wurtzite gallium mononitride, Mg(Ga)–Cd(Ga) pair, charge 0, spin 1, about Cs symmetry, nucleus: Ga with 4 N at 1.90 to 1.95 Å, 3.98 Å from the atom with the most spin, mean of 2 alike
functional: r²SCAN on HSE06 geometries
remark: the isotropic part lacks core polarization; in a test radical the isotropic part was over 25% off the all-electron value
isotropic ⁶⁹Ga hyperfine coupling a: -35.3 MHz
axial ⁶⁹Ga hyperfine coupling b (A∥ = a + 2b): 1.00 MHz

beta-gallium sesquioxide (C2/m), As(Ga) defect, charge +1, spin 1/2, on the Ga site with 4 O at a mean 1.84 Å, about Cs symmetry, nucleus: Ga with 6 O at 1.91 to 2.10 Å, 3.52 Å from the atom with the most spin, mean of 2 alike
functional: r²SCAN on HSE06 geometries
remark: this charge is never the stable one; the isotropic part lacks core polarization; in a test radical the isotropic part was over 25% off the all-electron value
isotropic ⁶⁹Ga hyperfine coupling a: 33.6 MHz
axial ⁶⁹Ga hyperfine coupling b (A∥ = a + 2b): 2.40 MHz

zinc-blende GaAs (F-43m), N on As's site next to O on As's site, charge 0, spin 1/2, about Cs symmetry, nucleus: Ga with 4 As at 2.45 to 2.46 Å, 4.06 Å from the atom with the most spin, mean of 2 alike
functional: PBEsol on HSE06 geometries
remark: this charge is never the stable one; the isotropic part lacks core polarization
isotropic ⁶⁹Ga hyperfine coupling a: 81.7 MHz
axial ⁶⁹Ga hyperfine coupling b (A∥ = a + 2b): 4.70 MHz